{"compound": "unsupported ultrathin film of rutile-phase GeO₂ (P42/mnm) consisting of 6 cation planes parallel to (110)", "system": "2×1 cell, bare, 2 La and 1 V_O per 36 Å² cell with La substituted for Ge, dopants in the outermost cation layer", "method": "one-shot HSE06 on r2SCAN+rVV10 orbitals and geometries", "remark": "not checked against measurements", "solution energy (taking up hexagonal La2O3 and giving off rutile GeO2) [eV per La]": -0.512}